[rev-vdW-DF2] H loss from SiHCl3* to give SiCl3* and H* on the Si-terminated (111) facet of C54-type TiSi2 already carrying 8.8 Si adatoms per nm², surface cell area 1.36 nm² (remark: this method missed its lab check on clean surfaces' barriers): transition-state energy relative to the adsorbed reactant = 0.89 eV, reverse activation barrier from the separately adsorbed products = 1.48 eV, apparent activation energy relative to the gas-phase reactant = 0.51 eV
[r2SCAN+rVV10//rev-vdW-DF2] formation of Mo(HCl)(NH2)Cl* from Mo(NH3)Cl2* on the Mo/N-terminated (001) surface of β-Mo2N (remark: the same calculation in rev-vdW-DF2 missed its lab check): transition-state energy relative to the adsorbed reactant = 1.79 eV
[optB88-vdW//rev-vdW-DF2] Al(CH3CH(CH2)CH3)2Cl* → Al(CH3CH(CH2)CH3)Cl* + CH3CH(CH2)CH3* on the Al/Sc-terminated Al3Sc(111) surface (remark: the same calculation in rev-vdW-DF2 missed its lab check): transition-state energy relative to the adsorbed reactant = 0.64 eV, apparent activation energy relative to the gas-phase reactant = -1.37 eV
[rev-vdW-DF2] elementary step cyclo[CH2CH2CH2CH2CHCH]* → cyclo[CH2CH2CH2CHCHCH]* + H* on the Mo(321) surface (remark: this method missed its lab check): transition-state energy relative to the adsorbed reactant = 0.30 eV, apparent activation energy relative to the gas-phase reactant = -1.61 eV
[rev-vdW-DF2] Zn(C2H5)–acac bond cleavage in Zn(C2H5)(acac)*, leaving Zn(C2H5)* and acac*, on Ir(111), acac: acetylacetonate (remark: this method missed its lab check): transition-state energy relative to the adsorbed reactant = 0.57 eV, apparent activation energy relative to the gas-phase reactant = -1.99 eV
[r2SCAN+rVV10//rev-vdW-DF2] reaction Si(CH3)2(OCH(CH2N(CH3)2)(CH3))* → Si(CH3)(OCH(CH2N(CH3)2)(CH3))* + CH3* on Cu(111) (remark: the same calculation in rev-vdW-DF2 missed its lab check): transition-state energy relative to the adsorbed reactant = 1.11 eV
[rev-vdW-DF2] dissociation of adsorbed N(CH3)2 into CH3NCH2* and H* on Si-terminated t-MoSi2(112) (tetragonal) (remark: this method missed its lab check): transition-state energy relative to the adsorbed reactant = 1.15 eV
[rev-vdW-DF2] CH3C(O)2CHC(CH3)O* → CH3C(CH)O* + CH3C(O)O* on Rh(111) (remark: this method missed its lab check): transition-state energy relative to the adsorbed reactant = 0.19 eV
[rev-vdW-DF2] the reaction Ru(Me-amd)2(CO)2* → Ru(Me-amd)(CO)2* + Me-amd* on Ru(0001) precovered with 5.0 H per nm², 1.59 nm² cell, Me-amd: N,N'-dimethylacetamidinate (remark: this method missed its lab check on clean surfaces' barriers; the search may have missed a lower arrangement of the layer; DFT didn't follow the whole path): transition-state energy relative to the adsorbed reactant = 0.22 eV, apparent activation energy relative to the gas-phase reactant = -3.40 eV
[optB88-vdW//rev-vdW-DF2] reaction (Cp)* → cyclo[CCHCHCHCH]* + H* on Ni/Si-terminated NiSi(111) precovered with 13.0 Si per nm², surface cell area 1.16 nm² (remark: the same calculation in rev-vdW-DF2 missed its lab check on clean surfaces' barriers): transition-state energy relative to the adsorbed reactant = 1.32 eV, reverse activation barrier from the separately adsorbed products = 1.55 eV, change in apparent activation energy relative to the clean surface, both measured from the gas phase = 0.48 eV
[optB88-vdW//rev-vdW-DF2] reaction AlCl* → Al* + Cl* on Al-terminated θ-CuAl2(001) (remark: the same calculation in rev-vdW-DF2 missed its lab check): transition-state energy relative to the adsorbed reactant = 0.11 eV, apparent activation energy relative to the gas-phase reactant = -1.53 eV
[rev-vdW-DF2] the reaction CH2C(CH2)NC(CH3)NCCH2* → CH3C(N)NC(CH2)CH2* + CH2C* on Ni-terminated δ-Ni2Si(100) (axes b < a < c) (remark: this method missed its lab check): transition-state energy relative to the adsorbed reactant = 1.37 eV
[r2SCAN+rVV10//rev-vdW-DF2] surface reaction CH3NCH2_ads → CH3NCH_ads + H_ads on RhAl(110), Al/Rh termination (remark: the same calculation in rev-vdW-DF2 missed its lab check): transition-state energy relative to the adsorbed reactant = 0.15 eV, apparent activation energy relative to the gas-phase reactant = -1.32 eV
[rev-vdW-DF2] the reaction PF2* → PF* + F* on Ru/Si-terminated CsCl-type RuSi(110) (remark: this method missed its lab check): transition-state energy relative to the adsorbed reactant = 0.79 eV
[r2SCAN+rVV10//rev-vdW-DF2] surface reaction SiF3I* → SiF2I* + F* on the Si-terminated IrSi(011) surface (axes b < a < c) (remark: the same calculation in rev-vdW-DF2 missed its lab check; the path may rise further; only an estimate, as no saddle converged; further bonds break past the saddle): transition-state energy relative to the adsorbed reactant = 0.43 eV, apparent activation energy relative to the gas-phase reactant = -0.08 eV
[r2SCAN+rVV10//rev-vdW-DF2] CCN* → C2* + N* on the Si-terminated NiSi2(111) surface (remark: the same calculation in rev-vdW-DF2 missed its lab check; the surface itself rearranges; a much lower path may exist): transition-state energy relative to the adsorbed reactant = 2.31 eV